Computed values

Compound, System, Functional, Enthalpy of mixing from the two-dimensional end members PbSnBr₄ and PbSnI₄ of the same structure type [meV/atom]
PbSnI₂Br₂, 2D form, PET-OMat-S (machine-learned potential), 4.210